First-principles data

DFT (r2SCAN) run on cubic strontium titanium trioxide (space group Pm-3m), point defect Cu(Ti) (remark: the spin is unsure) finished: unpaired electrons (charge -1) = 2, unpaired electrons (charge -2) = 1, unpaired electrons (charge -3) = 0.0, local moment on the Cu atom (charge -1, in its PAW sphere) = 0.98 μB, local moment on the Cu atom (charge -2, in its PAW sphere) = 0.69 μB
DFT (r2SCAN) run on monoclinic zirconium(IV) oxide (space group P21/c), point defect Mg(i) (remark: the spin is unsure; a lower state may be missing) finished: unpaired electrons (charge +2) = 0.0, unpaired electrons (charge +1) = 1
DFT (r2SCAN) run on cubic yttrium sesquioxide, point defect B(O) finished: unpaired electrons (charge -2) = 1, unpaired electrons (charge -3) = 0.0, local moment on the B atom (charge +4, in its PAW sphere) = 0.00 μB, local moment on the B atom (charge +2, in its PAW sphere) = 0.03 μB, local moment on the B atom (charge 0, in its PAW sphere) = 0.22 μB, local moment on the B atom (charge -2, in its PAW sphere) = 0.30 μB
DFT (r2SCAN) run on silicon carbodiimide nitride (Si2CN4) (space group Aea2), point defect Cl(i) (remark: the spin is unsure; a lower state may be missing) finished: unpaired electrons (charge +1) = 0.0, unpaired electrons (charge 0) = 1, unpaired electrons (charge -1) = 0.0, local moment on the Cl atom (charge 0, in its PAW sphere) = 0.48 μB
DFT (r2SCAN) run on FeSi-type RuSi (space group P213), Sb on Si's site finished: unpaired electrons (charge +1) = 0.0, unpaired electrons (charge 0) = 1, local moment on the Sb atom (charge 0, in its PAW sphere) = 0.00 μB
DFT (r2SCAN) run on magnesium monoxide (MgO), point defect Be(Mg) finished: unpaired electrons (charge +1) = 1, unpaired electrons (charge 0) = 0.0
DFT (r2SCAN) run on disilicon dinitride oxide (Si2ON2) (space group Cmc21), point defect Ag(Si) (remark: the spin is unsure) finished: unpaired electrons (charge +1) = 2, unpaired electrons (charge 0) = 1, unpaired electrons (charge -1) = 0.0, unpaired electrons (charge -2) = 1, unpaired electrons (charge -3) = 0.0, local moment on the Ag atom (charge +1, in its PAW sphere) = 0.26 μB
r2SCAN+rVV10 run on gamma-indium(II) selenide (space group R3m), point defect N(i) (remark: the spin is unsure; a lower state may be missing) finished: unpaired electrons (charge 0) = 1, unpaired electrons (charge -1) = 0.0, local moment on the N atom (charge 0, in its PAW sphere) = 0.60 μB
r2SCAN+rVV10 run on ordered In0.75Al0.25As (space group P-43m), point defect Ti(In), an ordered alloy finished: unpaired electrons (charge +1) = 0.0, unpaired electrons (charge 0) = 1, local moment on the Ti atom (charge 0, in its PAW sphere) = 0.90 μB
r2SCAN+rVV10 run on 2H-molybdenum(IV) selenide, point defect B(Mo) (remark: the spin is unsure) finished: unpaired electrons (charge +1) = 0.0, unpaired electrons (charge -2) = 1, local moment on the B atom (charge -2, in its PAW sphere) = 0.00 μB
DFT (r2SCAN) run on aluminium nitride (AlN), point defect Mo(Al) (remark: the spin is unsure) finished: unpaired electrons (charge +3) = 0.0, unpaired electrons (charge +2) = 1, unpaired electrons (charge +1) = 2, unpaired electrons (charge -1) = 4, unpaired electrons (charge -2) = 5, local moment on the Mo atom (charge +2, in its PAW sphere) = 0.79 μB
DFT (r2SCAN) run on HfZrO4 (space group P21), N on O's site, an ordered alloy, on the 2a site with 2 Zr + 1 Hf + 1 O neighbours at a mean 2.21 Å finished: unpaired electrons (charge -1) = 0.0, local moment on the N atom (charge +4, in its PAW sphere) = 0.38 μB, local moment on the N atom (charge +2, in its PAW sphere) = 0.52 μB, local moment on the N atom (charge 0, in its PAW sphere) = 0.54 μB